Simulation summary

Within r²SCAN, the point defect Au_{Cu} in zirconium rhodium copper silicide ZrRhCuSi2 in I-4m2 (1 out of 5) is found to have a density of states within about 0.4 eV of the Fermi energy of 0.450 states/eV per atom.

The point defect Pd_{Au}^× in Pd2AuBi4 intermetallic in R-3m (cell size N_atoms = 28) was studied in HISS, where its density of states within about 0.4 eV of the Fermi energy equals 0.347 states/eV per atom.

TaW3S5Se3 in Cm was studied in MS-PBEl, where its density of states within about 0.4 eV of the Fermi energy equals 0.266 states/eV per atom.

The point defect Zr_{Ti} (3-fold site) in Ti2Mo2S7Te in P3m1 (1 out of 8) was studied in OFR2, where its density of states within about 0.4 eV of the Fermi energy equals 0.314 states/eV per atom, its spin polarization around the Fermi energy equals 18.73 %, its total magnetization of the cell equals 2.835 Bohr magnetons and its largest local magnetic moment (spin contribution) equals 0.536 Bohr magnetons.